DFT results

compound, symmetry, case, theory, remark, result
fluorite-type CoSi2, Fm-3m, "-2.25% biaxial strain in the (111) plane, other dimensions held", PET-OMAD-S (machine-learned potential), without LO-TO splitting, highest phonon wavenumber at q = 0 (without LO–TO splitting) 377 cm^-1
Nb2CN, P4/mmm, +1.5% shear strain between [110] and [001], DFT (PBE), -, avg. Fermi velocity vF 7.741 10⁵ m/s; strain energy per atom 1.059 meV atom⁻¹; shear stress σs 2.034 GPa
Fe2Co2Pd, R3m, -, r2SCAN meta-GGA, -, atomic volume 12.4 Å³/atom
Li2SrGa2, I4/mmm, "+3% biaxial strain in the (001) plane, other dimensions held", DFT (PBEsol), doubtful, smallest first-neighbour distance of gallium 2.423 Å